{"compound": "HfO2(-111) (monoclinic, hydroxylated, 2.3 terminal OH nm⁻² + 2.3 bridging OH nm⁻²)", "system": "N atom (bonded to H and 2 C, and to Hf of the surface; donating an H bond to O) of intact adsorbed HNEtMe, surface coverage 0.76 nm⁻²", "method": "r2SCAN+rVV10", "d(N–H) [Å]": 1.03, "smallest bonded N–C distance [Å]": 1.47, "longest N-C bond distance [Å]": 1.48, "N–Hf bond length to the surface [Å]": 2.44, "H···O distance as donor D in D–H···O [Å]": 1.86, "vertical distance above the highest heavy atom of the adsorbate-free surface [Å]": 0.6}